Crystal, Space group, Method, Result
ordered K₀.₅Li₀.₅CuTe, C2/m, r²SCAN, mean Bader charge (K) 0.81 e; mean Bader charge (Li) 0.87 e; mean Bader charge (Cu) 0.15 e; mean Bader charge (Te) -0.99 e
C₈H₁₆Cl₂O₄Pu, P1̄, r2SCAN+rVV10, mean Bader charge (Pu) 2.67 e; mean Bader charge (H) 0.04 e; mean Bader charge (C) 0.21 e; mean Bader charge (O) -0.94 e; mean Bader charge (Cl) -0.65 e
CaZn₃, Cmcm, r²SCAN, mean Bader charge (Ca) 1.35 e; mean Bader charge (Zn) -0.45 e
Co₂Ni₅Pd₄, C2/m, r²SCAN, mean Bader charge (Co) 0.31 e; mean Bader charge (Ni) 0.12 e; mean Bader charge (Pd) -0.30 e
SrAg₃Au, I4mm, r²SCAN, mean Bader charge (Sr) 1.44 e; mean Bader charge (Ag) -0.19 e; mean Bader charge (Au) -0.86 e
CuMoO₃F₂, P2₁/m, r2SCAN+U, mean Bader charge (Cu) 1.42 e; mean Bader charge (Mo) 2.96 e; mean Bader charge (O) -0.97 e; mean Bader charge (F) -0.74 e
BiO(NO₃), Aem2, r2SCAN+rVV10, mean Bader charge (Bi) 2.03 e; mean Bader charge (N) 0.90 e; mean Bader charge (O) -0.73 e
FeRhNbO₆, P4₂nm, r2SCAN+U, mean Bader charge (Fe) 1.97 e; mean Bader charge (Rh) 1.70 e; mean Bader charge (Nb) 2.89 e; mean Bader charge (O) -1.09 e
Ba₂CuAu₄Ga₃, P4̄m2, r²SCAN, mean Bader charge (Ba) 1.33 e; mean Bader charge (Cu) 0.06 e; mean Bader charge (Au) -0.93 e; mean Bader charge (Ga) 0.34 e
RhGeTe₄, Cmc2₁, r2SCAN+rVV10, mean Bader charge (Rh) -0.27 e; mean Bader charge (Ge) 0.43 e; mean Bader charge (Te) -0.04 e
Ba₂NiAgN, P4/mmm, r²SCAN, mean Bader charge (Ba) 1.18 e; mean Bader charge (Ni) 0.00 e; mean Bader charge (Ag) -0.94 e; mean Bader charge (N) -1.42 e
CaZn2GaGe, Imm2, r²SCAN, mean Bader charge (Ca) 1.40 e; mean Bader charge (Zn) -0.17 e; mean Bader charge (Ga) -0.06 e; mean Bader charge (Ge) -0.99 e
rhombohedral PrMn₇O₁₂, -, r2SCAN+U, mean Bader charge (Pr) 2.24 e; mean Bader charge (Mn) 1.81 e; mean Bader charge (O) -1.24 e
Nb6RhSb, Pm-3, r²SCAN, mean Bader charge (Nb) 0.47 e; mean Bader charge (Rh) -1.61 e; mean Bader charge (Sb) -1.21 e
Ba₂Au₆GeSb, C2/m, r²SCAN, mean Bader charge (Ba) 1.41 e; mean Bader charge (Au) -0.54 e; mean Bader charge (Ge) 0.31 e; mean Bader charge (Sb) 0.11 e
double perovskite Sm₂NiMnO₆, -, r2SCAN+U, mean Bader charge (Sm) 2.21 e; mean Bader charge (Ni) 1.34 e; mean Bader charge (Mn) 1.97 e; mean Bader charge (O) -1.29 e